the reaction SiHI2* → SiI2* + H* on Si-terminated NiSi2(111) by harmonic transition-state theory on r2SCAN+rVV10//rev-vdW-DF2 (remark: the same calculation in rev-vdW-DF2 missed its lab check on barriers; a reactant or product has no intact minimum) → log₁₀ of the forward rate constant kf (s⁻¹) at 200 °C 5.7, log₁₀ of the forward rate constant kf (s⁻¹) at 300 °C 7.0, log₁₀ of the forward rate constant kf (s⁻¹) at 400 °C 8.0
single Cr atom on a freestanding hexagonal-phase SiO2 bilayer, pristine, at the transition state for passing through by r2SCAN+rVV10 → out-of-plane distance from the centre plane of the sheet 2.36 Å, atoms-in-molecules (AIM) charge on Cr 0.38 e, Hirshfeld moment on Cr 5.07 Bohr magnetons, total magnetic moment 6 Bohr magnetons, shortest Cr-O distance 2.68 Å, shortest Cr-Si distance 3.14 Å
Ti2Rh6B (Fm-3m), r2SCAN structure by HSE06 hybrid DFT → G/A (ballistic) across (001) 0.630 ×10¹⁵ S/m², G/A (ballistic) across (110) 0.623 ×10¹⁵ S/m², G/A (ballistic) across (111) 0.640 ×10¹⁵ S/m²
amorphous indium zinc oxide with an atomic In:Zn ratio of 5:1, O atom (bonded to 3 In; 3.49 Å from the defect) at interstitial H (charge +1; as a hydroxyl; nearest metals In at 2.5 Å, In at 2.7 Å, In at 2.8 Å, In at 2.8 Å and In at 2.9 Å) by r2SCAN meta-GGA (remark: such values missed their lab check; a learned potential made the glass) → NQCC C_Q for ¹⁷O 4.78 MHz, quadrupole asymmetry parameter η 0.76
O vacancy near the interface of orthorhombic Hf0.5Zr0.5O2(100) on amorphous SiO2, 0.6 Å into the amorphous SiO2 from interface 1, total charge 0, reaction: among the atoms of the O vacancy + H2, a step that breaks Zr-H, Hf-H and Si-H and forms Zr-H, Hf-H and Si-H by HISS (remark: one path at one site in one model; a more direct path may be much lower; not checked against measurements) → activation barrier in the forward direction 1.95 eV, Ea,rev 1.95 eV
reaction Al(C2H5)* → Al* + C2H5* on Al/Sc-terminated Al3Sc(111) precovered with 13.8 Al per nm², 1.16 nm² cell by rev-vdW-DF2 (remark: this method puts whole depositions too far uphill) → energy change of the surface reaction, each species adsorbed on its own 0.32 eV
amorphous Si3N4 with 4.3 NH2 and 4.3 NH per nm², (2,4-dimethylpentadienyl)(ethylcyclopentadienyl)ruthenium adsorbed on a full inhibitor layer of acetylacetone (enol) (bound by Hacac + NH2* → C5H7O2* + NH3; 3.4 per nm²), 1.16 nm² cell by transition-state theory on rev-vdW-DF2//r2SCAN+rVV10 (remark: not checked against measurements; one patch of a glass that a learned potential made; the slab has a lower form; with estimated vibrations) → log10(k_des/s⁻¹) for molecular desorption at 150 °C 12.4
3C-silicon carbide, substitutional La on the Si site (LaSi), neutral, 1 unpaired electron by DFT (PBEsol) (remark: from a small supercell, whose images affect the defect strongly; sensitive to a small gap between the defect's levels) → radial force constant of the shortest La–C pair 8.4 eV/Å², radial force constant kr between La and each of the 2nd to 4th closest neighbouring C atoms 10.3 eV/Å²
SiH3Cl* on Mo(110) by detailed balance with unit sticking on r2SCAN+rVV10//rev-vdW-DF2 (remark: the same calculation in rev-vdW-DF2 missed its lab check on binding energies; some starts fell apart, so it may be short-lived) → lg(k_des/s⁻¹) at T = 200 °C -14.0, lg(k_des/s⁻¹) at T = 300 °C -8.7, lg(k_des/s⁻¹) at T = 400 °C -5.0
antipolar orthorhombic HfO2 (space group Pbca) in which scandium substitutes for 6.25% of the cations and fluorine for 3.12% of the anions, stress-free, one quasi-random Hf30Sc2O62F2 cell by r2SCAN+rVV10 (remark: not checked against measurements) → energy relative to the polar o-phase (Pca2_1) -18.2 meV per formula unit
an O vacancy near the interface of monoclinic HfO2(001) on amorphous SiO2, 0.8 Å into the monoclinic HfO2 from interface 2, at a site bonded to 2 Hf by r2SCAN meta-GGA (remark: one site in one model; the same calculation in HSE06 missed its lab check) → Fermi level above the monoclinic HfO2 VBM at which charge states +2 and +1 have equal formation energy 2.85 eV, Fermi level above the monoclinic HfO2 VBM at which charge states +1 and 0 have equal formation energy 3.47 eV, Fermi level above the monoclinic HfO2 VBM at which charge states 0 and -1 have equal formation energy 4.57 eV
isolated neutral Pd–Ba atom pair, lowest electronic state found, head-on collision, by centre-of-mass energy by scalar-relativistic ωB97M-V (remark: not checked against measurements) → distance of closest approach at 1 eV 1.946 Å, distance of closest approach at 3 eV 1.852 Å, distance of closest approach at 10 eV 1.677 Å, distance of closest approach at 30 eV 1.468 Å, distance of closest approach at 100 eV 1.212 Å, distance of closest approach at 300 eV 0.981 Å
SiO2 on Si0.75Ge0.25(001) with the in-plane lattice parameter of the Si0.75Ge0.25 fixed to that of Si, Si dangling bond (backed by two Si and one Ge, a model of the Pb1 centre) near the interface, 1.0 Å into the Si0.75Ge0.25 from interface 1, total charge 0, reaction: Si• + H2O → Si-OH + H by LC-ωPBE (remark: one path at one site in one model; the released atom ends up bonded, not free; not checked against measurements) → initial-state energy on the reaction path, measured from the bare neutral dangling bond and isolated H2O -0.09 eV, relative energy of the transition state (zero: separated neutral dangling bond and H2O gas molecule) 1.94 eV, ΔEFS vs. DB⁰ + H2O(g) -0.13 eV
uncovered W(100) substrate, one impact of a neutral 8 eV He atom, incident along the normal, on a line that passes 0.70 Å from W at the top and 1.57 Å from W 1.5 Å below the top, slab at 0 K, depths below the host's highest atom, negative above it by r2SCAN molecular dynamics (remark: one trajectory, not a mean) → distance from the projectile to the nearest atom at 0.7 fs 3.49 Å, distance from the projectile to the nearest atom at 4 fs 2.86 Å, distance from the projectile to the nearest atom at 7.3 fs 2.24 Å, distance from the projectile to the nearest atom at 10.7 fs 1.63 Å, distance from the projectile to the nearest atom at 13.8 fs 1.29 Å, distance from the projectile to the nearest atom at 15.9 fs 1.40 Å
regular network Al-O bond near the interface of a-Al2O3 with an a-ZrO2 overlayer, 1.0 Å into the amorphous Al2O3 from interface 1, total charge 0, reaction: among the atoms of Al-O + HF, a step that breaks Zr-F, Zr-F, O-Al, O-H and Al-O and forms O-H, Al-F and Al-F by r2SCAN+rVV10 + transition-state theory with a kT/h prefactor (remark: one path at one site in one model; a more direct path may be much lower; an end point may not be fully relaxed; not checked against measurements) → decadic logarithm of the forward rate constant in 1/s, corrected for zero-point energy, at 125 °C -5.5, decadic logarithm of the forward rate constant in 1/s, corrected for zero-point energy, at 400 °C 2.2, log10 k_−1 (k_−1 in s⁻¹, reverse step, ZPE-corrected) at 125 °C -7.3, log10 k_−1 (k_−1 in s⁻¹, reverse step, ZPE-corrected) at 400 °C 1.2
the gas-phase reaction Si(NEtMe)(OMe)3 → Si(NHMe)(OMe)3 + C2H4 by PBE0-D3(BJ) → absolute value of the TS imaginary frequency 807 cm⁻¹, C-H distance of the breaking bond at the TS 1.770 Å, N-C distance of the breaking bond at the TS 1.578 Å, forming N-H bond length in the transition state 1.123 Å